First-principles data

Q: What does ωB97X-D3(BJ) give for gaseous Co2(CO)8⁻ (doublet, rearranged, anion of: dicobalt octacarbonyl)?
A: The q_Hirshfeld per Co atom is -0.10 e and the spin population (Hirshfeld) of each cobalt atom is 0.62.